With r²SCAN+rVV10, we obtain for an MFM capacitor at 0 V (ferroelectric: Pca21 ZrO2 (001), both electrodes: Co-terminated CoSi2 (001)) (8 cation planes thick, fluorite-type CoSi2 strained to fit the film, abrupt single-domain model, polarization counted from cubic fluorite, at the interface that the polarization points toward) (remark: not checked against measurements; the film reconstructed here) a surface density of contacts between the film's Zr and the electrode's Si of 3.8 per nm², a shortest Zr(film)–Si(electrode) distance of 3.43 Å and an interatomic distance averaged over Zr(film)···Si(electrode) contacts of 3.43 Å.